hydroxylated (101) surface of α-cristobalite SiO2 with 4.9 single silanol groups nm⁻², etch step (*CH2)(*O)2SiF + HF(g) + NH3(g) → (*O)2SiF2 + *CH3 + NH3(g) (HF breaking the Si-C back bond, with NH3 as the proton's relay; CH2 in place of one of the site's O neighbours), A = 1.63 nm² per surface cell by RPBE//r²SCAN+rVV10 (remark: not checked against measurements) -> co-adsorption energy of both molecules before reaction (negative if bound) -0.92 eV, reaction energy from the separated reactants to the separated products 0.23 eV, reaction energy from the separated reactants to the adsorbed products, before desorption -0.04 eV, E_des(product) 0.27 eV